Computed values

Q: What does HSE06 give for the (100) facet of AlPt2 (Pnma, #62) (t_film = 10.8 Å)?
A: The density of states within about 0.2 eV of the Fermi level is 0.269 states/eV per atom.